When Hf7S12 (P-1) is calculated with r2SCAN meta-GGA, the bulk elastic modulus is 62 GPa.
We ran r2SCAN meta-GGA on PbBiVO5 (P-1) and found that its bulk elastic modulus is 23 GPa.
We ran r2SCAN meta-GGA on AsC2SbTi4 (P-6m2) and found that its bulk elastic modulus is 161 GPa.
We ran r2SCAN meta-GGA on Cu2La3O8Y (P4mm) and found that its bulk elastic modulus is 144 GPa.
We ran r2SCAN meta-GGA on O13Sb2Se4 (Pc) and found that its bulk elastic modulus is 47 GPa.
We ran r2SCAN meta-GGA on Ca2In3Pt2 (C2/m) and found that its bulk elastic modulus is 77 GPa.
We ran r2SCAN meta-GGA on Ca2GeRh3 (R-3m) and found that its bulk elastic modulus is 124 GPa.
We ran r2SCAN meta-GGA on Au12Ba (I4/mmm) and found that its bulk elastic modulus is 117 GPa.
When LaMnNiSi2 (I-4m2) is calculated with r2SCAN meta-GGA, the bulk elastic modulus is 110 GPa.
When Bi2Te7Cl8 (P-1) is calculated with r²SCAN+rVV10, the bulk elastic modulus is 23 GPa.
When BaCuO6Te (P312) is calculated with r2SCAN meta-GGA, the bulk elastic modulus is 93 GPa.
When Y5Zn4Zr (P4/mmm) is calculated with r2SCAN meta-GGA, the bulk elastic modulus is 62 GPa.
We ran r2SCAN meta-GGA on Au2InPd (P4/mmm) and found that its bulk elastic modulus is 142 GPa.
When AlBa3FO4 (Pnma) is calculated with r2SCAN meta-GGA, the bulk elastic modulus is 81 GPa.
When Ba2S6Tl3U (C2/m) is calculated with r²SCAN+rVV10, the bulk elastic modulus is 35 GPa.
When Ca5SbZn2 (I4/mcm) is calculated with r2SCAN meta-GGA, the bulk elastic modulus is 33 GPa.
We ran r2SCAN meta-GGA on BiMg2SbO6 (R3) and found that its bulk elastic modulus is 135 GPa.
When NbTa4Ti (P-3m1) is calculated with r2SCAN meta-GGA, the bulk elastic modulus is 175 GPa.
When CdPo4SnTl2 (I-42m) is calculated with r²SCAN+rVV10, the bulk elastic modulus is 26 GPa.
We ran r²SCAN+rVV10 on Rb3Sb2ScTe6 (C2/m) and found that its bulk elastic modulus is 32 GPa.
When lanthanum yttrium sulfide (P2_1/m) is calculated with r2SCAN meta-GGA, the bulk elastic modulus is 77 GPa.
When Al3Ca4Pd2 (C2/m) is calculated with r2SCAN meta-GGA, the bulk elastic modulus is 40 GPa.
We ran r2SCAN meta-GGA on AgIn5Sc6 (Cmmm) and found that its bulk elastic modulus is 74 GPa.
When silver lanthanum tungstate (P-1) is calculated with r2SCAN meta-GGA, the bulk elastic modulus is 80 GPa.
When Ca3Ga2Sn2 (Immm) is calculated with r2SCAN meta-GGA, the bulk elastic modulus is 46 GPa.
When Li4(BH4)(NH2)3 (I213) is calculated with r2SCAN meta-GGA, the bulk elastic modulus is 24 GPa.
We ran r²SCAN+rVV10 on C26H18N4 (P-1) and found that its bulk elastic modulus is 12 GPa.
We ran r2SCAN meta-GGA on Ni4SmSn2 (I4/mcm) and found that its bulk elastic modulus is 136 GPa.
We ran r2SCAN meta-GGA on CuF4Pd (P2_1/c) and found that its bulk elastic modulus is 43 GPa.
When Al6Fe6Ti (Immm) is calculated with r2SCAN meta-GGA, the bulk elastic modulus is 136 GPa.
We ran r2SCAN meta-GGA on Ca2Mg3Zn (R-3m) and found that its bulk elastic modulus is 34 GPa.
We ran r2SCAN meta-GGA on P12Ru19Tb5 (P-62m) and found that its bulk elastic modulus is 224 GPa.